DFT results

* monoclinic ZrO2 (P21/c), Cl on O's site next to Sc on Zr's site, charge +1, spin 1/2, on the O site with 3 Zr at a mean 2.09 Å, about C1 symmetry, nucleus: Zr with 6 O at 2.03 to 2.28 Å and 1 Cl at 2.54 Å, 4.92 Å from the atom with the most spin: DFT-HSE06 (remark: this charge is never the stable one; the isotropic part lacks core polarization) axial ⁹¹Zr hyperfine coupling b (A∥ = a + 2b) -3.21 MHz